First-principles data

When Cu5O2(AsO4)2 [P-1, #2] is calculated with r²SCAN+U with independent particles and r²SCAN+U's gap, where absorption reaches 1 per μm (remark: by direct transitions alone, 0.24 eV above the indirect gap), the optical absorption edge taken at α = 1 μm⁻¹ is 1.88 eV.
We ran r²SCAN with independent particles and HSE06's gap, where absorption reaches 1 per μm on CuCdAlTe3 [Cm, #8] and found that its optical absorption edge taken at α = 1 μm⁻¹ is 1.72 eV.
When Zn3In2O6 [P1, #1] is calculated with r²SCAN with independent particles and HSE06's gap, where absorption reaches 1 per μm, the optical absorption edge taken at α = 1 μm⁻¹ is 2.50 eV.
We ran r²SCAN with independent particles and HSE06's gap, where absorption reaches 1 per μm on Ga2S5 [C2/m, #12] (remark: by direct transitions alone, 0.69 eV above the indirect gap) and found that its optical absorption edge taken at α = 1 μm⁻¹ is 2.77 eV.
We ran r²SCAN with independent particles and HSE06's gap, where absorption reaches 1 per μm on Ba2La2Se5 [Cmce, #64] and found that its optical absorption edge taken at α = 1 μm⁻¹ is 2.24 eV.
When CuIn3Sb2Te2 [P-4m2] is calculated with r²SCAN with independent particles and HSE06's gap, where absorption reaches 1 per μm, the optical absorption edge taken at α = 1 μm⁻¹ is 0.76 eV.
When Ba3Sc2F12 [P4/mbm] (gap: HSE06, wavelength: 589, thickness: 500) is calculated with r²SCAN with independent particles and HSE06's gap, where absorption reaches 1 per μm, the optical absorption edge taken at α = 1 μm⁻¹ is 8.76 eV.
When Na4CdP2 [R-3m] is calculated with r²SCAN with independent particles and HSE06's gap, where absorption reaches 1 per μm (remark: by direct transitions alone, 0.52 eV above the indirect gap), the optical absorption edge taken at α = 1 μm⁻¹ is 1.94 eV.
When K2AgRhI6 [P-3m1] is calculated with r²SCAN+rVV10 with independent particles and HSE06's gap, where absorption reaches 1 per μm (remark: by direct transitions alone, 0.18 eV above the indirect gap), the optical absorption edge taken at α = 1 μm⁻¹ is 1.86 eV.
When In4Se3 [Pnnm, #58] (gap: HSE06, wavelength: 589, thickness: 500) is calculated with r²SCAN+rVV10 with independent particles and HSE06's gap, where absorption reaches 1 per μm (remark: by direct transitions alone, 0.03 eV above the indirect gap), the optical absorption edge taken at α = 1 μm⁻¹ is 0.63 eV.
We ran r²SCAN with independent particles and HSE06's gap, where absorption reaches 1 per μm on Hg2GeSiP4 [I-4] (gap: HSE06, wavelength: 589, thickness: 500) and found that its optical absorption edge taken at α = 1 μm⁻¹ is 1.72 eV.
We ran r²SCAN+U with independent particles and r²SCAN+U's gap, where absorption reaches 1 per μm on Zn2V3O8 [P63mc] and found that its optical absorption edge taken at α = 1 μm⁻¹ is 0.88 eV.
We ran r²SCAN+rVV10 with independent particles and HSE06's gap, where absorption reaches 1 per μm on MgSnSb2 [I-42d, #122] (gap: HSE06, wavelength: 589, thickness: 500) and found that its optical absorption edge taken at α = 1 μm⁻¹ is 1.14 eV.
When Hg2P3Cl [C2/c, #15] (gap: own, wavelength: 1550, thickness: 500) is calculated with r²SCAN with independent particles and r²SCAN+rVV10's gap, where absorption reaches 1 per μm (remark: by direct transitions alone, 0.54 eV above the indirect gap), the optical absorption edge taken at α = 1 μm⁻¹ is 1.91 eV.
We ran an independent-particle absorption spectrum (r²SCAN, shifted to HSE06's gap) on Zn8Te7S [F-43m] and found that its optical absorption edge taken at α = 1 μm⁻¹ is 1.77 eV, its independent-particle birefringence Δn in the long-wavelength limit is 0.000, its difference in optical absorption threshold between polarizations is 0.00 eV, its zero-frequency IPA refractive index n(0) is 2.68, its IPA optical dielectric constant is 7.18 and its photovoltaic efficiency limit for an absorber thickness of 100 nm is 8.5 %.
We ran r²SCAN with independent particles and HSE06's gap, where absorption reaches 1 per μm on Li2SnSe3 [Cc, #9] and found that its optical absorption edge taken at α = 1 μm⁻¹ is 2.24 eV.
When Zn3BeS4 [R3m] is calculated with r²SCAN with independent particles and HSE06's gap, where absorption reaches 1 per μm, the optical absorption edge taken at α = 1 μm⁻¹ is 3.79 eV.
We ran r²SCAN+U with independent particles and r²SCAN+U's gap, where absorption reaches 1 per μm on stranskiite (CuZn2(AsO4)2) and found that its optical absorption edge taken at α = 1 μm⁻¹ is 2.48 eV.
We ran r²SCAN+rVV10 with independent particles and HSE06's gap, where absorption reaches 1 per μm on ordered GeSe0.25S0.75 [P-1, #2] (gap: HSE06, wavelength: 589, thickness: 500) (remark: 0.44 eV above the gap) and found that its optical absorption edge taken at α = 1 μm⁻¹ is 2.06 eV.
We ran r²SCAN+U with independent particles and r²SCAN+U's gap, where absorption reaches 1 per μm on orthorhombic CuNb2O6 (remark: by direct transitions alone, 0.09 eV above the indirect gap) and found that its optical absorption edge taken at α = 1 μm⁻¹ is 2.43 eV.
When CaFeO2 [P-421m] (gap: own, wavelength: 589, thickness: 500) is calculated with r²SCAN+U with independent particles and r²SCAN+U's gap, where absorption reaches 1 per μm (remark: by direct transitions alone, 0.12 eV above the indirect gap), the optical absorption edge taken at α = 1 μm⁻¹ is 2.41 eV.
We ran r²SCAN with independent particles and HSE06's gap, where absorption reaches 1 per μm on Sr3GeO [Pnma, #62] and found that its optical absorption edge taken at α = 1 μm⁻¹ is 0.81 eV.
We ran r²SCAN with independent particles and HSE06's gap, where absorption reaches 1 per μm on CsTeSe3 [P2_1/c, #14] (remark: by direct transitions alone, 0.41 eV above the indirect gap) and found that its optical absorption edge taken at α = 1 μm⁻¹ is 1.69 eV.
We ran r²SCAN with independent particles and r²SCANh's gap, where absorption reaches 1 per μm on YAsTe [Pnma] (gap: own, wavelength: 589, thickness: 500) and found that its optical absorption edge taken at α = 1 μm⁻¹ is 0.69 eV.
We ran an independent-particle absorption spectrum (r²SCAN, shifted to G0W0's gap) on MgGa2SiN4 [I-42m, #121] (remark: by direct transitions alone, 0.23 eV above the indirect gap) and found that its optical absorption edge taken at α = 1 μm⁻¹ is 4.86 eV.
When V2SiO4 [Fd-3m, #227] is calculated with r²SCAN+U with independent particles and r²SCAN+U's gap, where absorption reaches 1 per μm, the optical absorption edge taken at α = 1 μm⁻¹ is 2.45 eV.
We ran r²SCAN with independent particles and HSE06's gap, where absorption reaches 1 per μm on Rb3Nb(O2)4 [I-42m] (gap: HSE06, wavelength: 589, thickness: 500) (remark: by direct transitions alone, 0.23 eV above the indirect gap) and found that its optical absorption edge taken at α = 1 μm⁻¹ is 4.89 eV.
We ran r²SCAN with independent particles and HSEsol's gap, where absorption reaches 1 per μm on stannite Cu2CdSiTe4 [I-42m] (gap: own, wavelength: 589, thickness: 500) and found that its optical absorption edge taken at α = 1 μm⁻¹ is 1.38 eV.
When LuTaO4 [P2/c, #13] is calculated with r²SCAN with independent particles and HSE06's gap, where absorption reaches 1 per μm (remark: by direct transitions alone, 0.16 eV above the indirect gap), the optical absorption edge taken at α = 1 μm⁻¹ is 6.20 eV.
When Cd3Al2Ge3O12 [Ia-3d] (gap: HSE06, wavelength: 589, thickness: 500) is calculated with r²SCAN with independent particles and HSE06's gap, where absorption reaches 1 per μm (remark: by direct transitions alone, 0.66 eV above the indirect gap), the optical absorption edge taken at α = 1 μm⁻¹ is 4.83 eV.
When Cu2As2O7 [C2/m, #12] is calculated with r²SCAN+U with independent particles and r²SCAN+U's gap, where absorption reaches 1 per μm (remark: by direct transitions alone, 0.13 eV above the indirect gap), the optical absorption edge taken at α = 1 μm⁻¹ is 2.58 eV.